Calculated properties

Cu15Zn4Si (space group P4/mmm) was studied in r2SCAN, where its Cu 3d orbital occupancy per atom equals 9.8, its centroid of the occupied Cu 3d PDOS (EF = 0) equals -3.32 eV, its Zn 3d orbital occupancy per atom equals 10, its centroid of the occupied Zn 3d PDOS (EF = 0) equals -7.74 eV, its Si 3p orbital occupancy per atom equals 3.5 and its centroid of the occupied Si 3p PDOS (EF = 0) equals -4.44 eV.